Sr<sub>3</sub>Co(CN)<sub>3</sub> (space group P6<sub>3</sub>/m)
functional: evGW0 from r²SCAN
least direct gap by evGW0: 2.59 eV

KZnP (space group P6<sub>3</sub>/mmc)
functional: HSE06
calculated band gap: 1.67 eV